DFT results

compound	symmetry	method	remark	enthalpy of formation [eV/atom]
ordered Ge0.5Sn0.25Si0.25O2	Pm	DFT (PBEsol)	-	-2.0
As4Be3LaY	P-6m2	rSCAN	-	-0.7
ordered Al0.25In0.75	Pm-3m	DFT (r2SCAN)	doubtful: it includes the strain energy of another functional's geometry	0.2
H4SnN2F2	C2/m	r²SCAN+D3(BJ)	-	-1.1